DFT results

In3AlP2As2 in Cm; GW (G₀W₀@PBE); calculated VBM–CBM gap: 1.25 eV
Zr3Si3N8 in R3, +2.4% biaxial strain in the (0001) plane, other dimensions held; r2SCAN meta-GGA; calculated VBM–CBM gap: 2.81 eV
Lu2CH2 in I-4m2; HSE06 hybrid DFT; calculated VBM–CBM gap: 1.18 eV
tantalum vanadium oxide (TaVO5) in Pm; r2SCAN meta-GGA; calculated VBM–CBM gap: 0.78 eV